First-principles data

Sr4PBiO (space group I4mm) was studied in r²SCAN, where its ΔHf equals -1.75 eV atom⁻¹.

Ga2In3P2Sb3 (space group R3m) was studied in r²SCAN, where its ΔHf equals -0.21 eV atom⁻¹.

Within PET-MAD-S 1.6 (machine-learned potential), Nb5Ge (space group Cmmm) is found to have a ΔHf of -0.18 eV atom⁻¹.

SnGeSi6 (space group Amm2) was studied in PET-OMat-S (machine-learned potential), where its ΔHf equals 0.08 eV atom⁻¹.

Within SCAN, Ta2Zr2GeSi (space group P4mm) (remark: doubtful: it includes the strain energy of another functional's geometry) is found to have a ΔHf of -0.26 eV atom⁻¹.

Within SevenNet-0+D3(BJ) (machine-learned potential), Bi2Sb2S2Te3Se (space group Cm) is found to have a ΔHf of -0.28 eV atom⁻¹.

Rh4As4Te3S (space group Cm) was studied in GGA-PBEsol, where its ΔHf equals -0.50 eV atom⁻¹.

Mg2ZnCdO4 (space group I-4) was studied in MACE-MPA-0 (machine-learned potential), where its ΔHf equals -2.04 eV atom⁻¹.